Compound & Case & Functional & Remark & Result \\
\hline
hydroxylated monoclinic HfO2(-111), with 2.3 terminal OH and 2.3 bridging OH per nm² & surface O atom (bonded to H and Hf, and to Si of the adsorbate; 0.3 Å above the adsorbate-free surface's top heavy atom) beside intact adsorbed SiMeCl3, coverage 0.76 per nm² & HSE06 ΔSCF on r²SCAN+rVV10 geometries & its lab check passed, but had no case like this; at best metastable, as a reacted form is lower & core-level O 1s binding energy (from the vacuum level of the adsorbate-free surface, calibrated to one measured line) 538.21 eV; core-level O 1s binding-energy shift (relative to the substrate's own line) 3.01 eV \\
bare AlN(10-10) & O atom (in C12H10Co2O6; bonded to C; 2.8 Å above the adsorbate-free surface's top heavy atom) of reacted dicobalt hexacarbonyl tert-butylacetylene (rearranged), coverage 0.59 per nm² & r²SCAN ΔSCF on r²SCAN+rVV10 geometries & its lab check passed, but had no case like this; other products may be lower; less sure, as electrons probably drifted into a level that the hole pulls down & core-level O 1s binding energy (from the vacuum level of the adsorbate-free surface, calibrated to one measured line) 538.25 eV \\
amorphous InGaZnO4 with 6.9 OH per nm² & O atom (in a molecule with no bond to the surface; bonded to C; one of 2 alike) of intact adsorbed CoCp(CO)2, coverage 0.86 per nm² & PBEsol ΔSCF on r²SCAN+rVV10 geometries & its lab check passed, but had no case like this; one small patch, and a learned potential made the glass; the surface is metastable, as it has a lower form & core-level O 1s binding energy (from the vacuum level of the adsorbate-free surface, calibrated to one measured line) 538.60 eV; core-level O 1s binding-energy shift (relative to the substrate's own line) 3.96 eV \\
Mo(110) surface with a 1/2 ML (2×1) oxygen overlayer in threefold sites & O atom (bonded to Mo, and to 3 Mo of the surface) of intact adsorbed MoOCl4, at a coverage of 0.89/nm² & PBEsol ΔSCF on r²SCAN+rVV10 geometries & its lab check passed, but had no case like this; partly dissociated, with a bond stretched by over 18%; at best metastable, as a reacted form is lower & core-level O 1s binding energy (from the Fermi level, calibrated to one measured line) 531.00 eV \\
low-cristobalite SiO$_2$ (101) facet terminated by single silanols at 4.9/nm² & O atom (in F4HO2W; bonded to O and W) of the adsorbed product of the step O-WF5* + H2O2 → O-WF4(OOH)* + HF (earlier: WF6 binds at O-H and loses F as HF), at a coverage of 0.61/nm² & PBEsol ΔSCF on r²SCAN+rVV10 geometries & its lab check passed, but had no case like this; the product may have lower forms; less sure, as electrons probably drifted into a level that the hole pulls down & core-level O 1s binding energy (from the vacuum level of the adsorbate-free surface, calibrated to one measured line) 539.52 eV; core-level O 1s binding-energy shift (relative to the substrate's own line) 1.58 eV \\
4H-SiC(0001), with one OH on each top Si atom & surface O atom (bonded to Si, and to Si of the adsorbate; level with the adsorbate-free surface's top heavy atom) beside the adsorbed product of the step O-H* + SiH3(NiPr2) → O-SiH3* + HNiPr2, coverage 1.02 per nm² & r²SCAN ΔSCF on r²SCAN+rVV10 geometries & its lab check passed, but had no case like this; an idealized termination; the product may have lower forms & core-level O 1s binding energy (from the vacuum level of the adsorbate-free surface, calibrated to one measured line) 536.48 eV \\
hydroxylated alpha-phase Al$_2$O$_3$ (0001) with 15.3 × 10¹⁴ bridging OH groups per cm² & surface O atom (bonded to H and 2 Al, and to Ta of the adsorbate; donating 2 H bonds to O; 0.1 Å above the adsorbate-free surface's top heavy atom; one of 2 alike) beside the adsorbed product of the step O-H* + Ta(NtBu)(NEt2)3 → O-Ta(NtBu)(NEt2)2* + HNEt2, at a coverage of 0.73/nm² & PBEsol ΔSCF on r²SCAN+rVV10 geometries & its lab check passed, but had no case like this; the product may have lower forms & core-level O 1s binding energy (from the vacuum level of the adsorbate-free surface, calibrated to one measured line) 535.72 eV; core-level O 1s binding-energy shift (relative to the substrate's own line) 1.38 eV \\
hydroxylated m-ZrO$_2$(001) slab with 7.5 bridge-bonded OH per nm² of surface & surface O atom (bonded to 2 Zr, and to Hf of the adsorbate; 0.3 Å below the adsorbate-free surface's top heavy atom) beside the adsorbed product of the step O-Hf(NEtMe)3* + H2O → O-Hf(NEtMe)2(OH)* + HNEtMe (earlier: Hf(NEtMe)4 binds at O-H and loses NEtMe as HNEtMe), at a coverage of 0.93/nm² & r²SCAN ΔSCF on r²SCAN+rVV10 geometries & its lab check passed, but had no case like this; the product may have lower forms & core-level O 1s binding energy (from the vacuum level of the adsorbate-free surface, calibrated to one measured line) 535.07 eV; core-level O 1s binding-energy shift (relative to the substrate's own line) 0.05 eV; initial-state part of the O 1s shift (relative to the substrate's own line) -0.08 eV; final-state (screening) part of the O 1s shift (relative to the substrate's own line) 0.13 eV \\
clean (0001) surface of ruthenium & O atom (bonded to C, and to Ru of the surface; one of 2 alike) of intact adsorbed Co(CO)3(NO), at a coverage of 0.99/nm² & PBEsol ΔSCF on r²SCAN+rVV10 geometries & its lab check passed, but had no case like this; partly dissociated, with a bond stretched by over 18% & core-level O 1s binding energy (from the Fermi level, calibrated to one measured line) 531.16 eV \\
TiN(111)/Hf$_{0.5}$Zr$_{0.5}$O$_2$ (orthorhombic)/TiN(111) + 5.6 O/nm² & O atom (bonded to 2 Hf at 2.11 to 2.33 Å, 1 Zr at 2.21 Å and 1 La at 2.36 Å; bonded to the added La; 4.1 Å into the orthorhombic Hf0.5Zr0.5O2 from the electrode's outer plane that the polarization points away from) at La on Zr's site (2.9 Å into the orthorhombic Hf0.5Zr0.5O2 from the electrode's outer plane that the polarization points away from) in a stack & LAK ΔSCF on r²SCAN geometries & atoms' shifts narrowly missed their lab check; one small model of the interface; the oxide has a head-to-head domain wall; the oxide's binding energies are probably too high & core-level O 1s binding energy (from the Fermi level, calibrated to one measured line) 531.31 eV \\
clean Cu$_2$O(111) & surface O atom (bonded to 3 Cu, and to Zn of the adsorbate; 0.3 Å below the adsorbate-free surface's top heavy atom) beside reacted ZnEt2 (split into C2H5Zn (on Cu and O) and C2H5O (with O from the slab, with no bond to the surface)), at a coverage of 0.81/nm² & PBEsol ΔSCF on r²SCAN+rVV10 geometries & its lab check passed, but had no case like this; another termination may be more stable; the surface is metastable, as it has a lower form; includes a rearrangement of the slab; other products may be lower & core-level O 1s binding energy (from the vacuum level of the adsorbate-free surface, calibrated to one measured line) 535.78 eV; core-level O 1s binding-energy shift (relative to the substrate's own line) -0.23 eV \\
bare hexagonal La2O3(0001) & surface O atom (bonded to 3 La, and to Si of the adsorbate; 0.6 Å above the adsorbate-free surface's top heavy atom) beside reacted SiHCl3 (split into Cl2HSi (on La and O) and Cl (on La)), coverage 0.83 per nm² & PBEsol ΔSCF on r²SCAN+rVV10 geometries & its lab check passed, but had no case like this; other products may be lower; a little less sure, as it converged slowly & core-level O 1s binding energy (from the vacuum level of the adsorbate-free surface, calibrated to one measured line) 535.82 eV \\
clean (0001) surface of titanium & O atom (in C4MoO4; bonded to C) of reacted Mo(CO)6 (split into C4MoO4 (on Ti), C (on Ti), O (on Ti) and CO (on Ti)), at a coverage of 0.84/nm² & RPBE ΔSCF on r²SCAN+rVV10 geometries & its lab check passed, but had no case like this; other products may be lower; a charge-transfer final state, so the main line may lie higher & core-level O 1s binding energy (from the Fermi level, calibrated to one measured line) 531.95 eV \\
clean (111) surface of copper & O atom (bonded to C and P; one of 3 alike) of intact adsorbed PO(OMe)3, at a coverage of 1.14/nm² & PBEsol ΔSCF on r²SCAN+rVV10 geometries & its lab check passed, but had no case like this; the hole is probably overscreened in this small cell; a charge-transfer final state, so the main line may lie higher & core-level O 1s binding energy (from the Fermi level, calibrated to one measured line) 534.22 eV \\
(001)-oriented anatase TiO$_2$ after surface hydroxylation (4.7 × 10¹⁴ terminal OH groups/cm²) & surface O atom (bonded to 2 H and Ti; donating an H bond to O; 0.1 Å above the adsorbate-free surface's top heavy atom) beside reacted SiH2I2 (split into H2ISi (on O) and I (on Ti)), at a coverage of 0.78/nm² & HSE06 ΔSCF on r²SCAN+rVV10 geometries & its lab check passed, but had no case like this; the real surface's full reconstruction is left out; other products may be lower & core-level O 1s binding energy (from the vacuum level of the adsorbate-free surface, calibrated to one measured line) 539.03 eV; core-level O 1s binding-energy shift (relative to the substrate's own line) 3.27 eV \\
W(110)/m-HfO$_2$(010)/W(110) stack with 5.6 extra O atoms per nm² & O atom (bonded to 2 W at 2.08 to 2.23 Å, 1 Hf at 2.17 Å and 1 La at 2.79 Å; bonded to the added La; 1.7 Å into the monoclinic HfO2(010) from the electrode's outer plane) at La on Hf's site (2.7 Å into the monoclinic HfO2(010) from the electrode's outer plane) in a stack & r²SCAN ΔSCF & atoms' shifts narrowly missed their lab check; one small model of the interface; includes a wider rearrangement of the stack; atoms move off their sites; the oxide's binding energies are probably too high & core-level O 1s binding energy (from the Fermi level, calibrated to one measured line) 530.32 eV \\